Computed values

Within rev-vdW-DF2, a substitutional Zr atom in the topmost atomic layer of the stepped Ru(10-15) surface is found to have a height of the zirconium atom over the uppermost atoms of the pristine surface of 0.25 Å, a distance of Zr from the ideal lattice position of 0.30 Å, a Zr–Ru nearest-neighbour distance of 2.69 Å, a q_Bader(Zr) of 1.27 e and a greatest distance moved by a host atom of 0.07 Å.
BH3(a) → BH2(a) + H(a) on the Mo(321) surface with a preadsorbed iodine density of 6.3 atoms/nm² (1.11 nm² surface supercell) was studied in optB88-vdW//rev-vdW-DF2 (remark: not checked against measurements), where its surface reaction energy ΔE, each adsorbate in its own cell equals -0.44 eV.